DFT results

At the DFT (PBEsol) level, Ge3C [#187] shows a cell volume per atom of 17.3 Å³ per atom.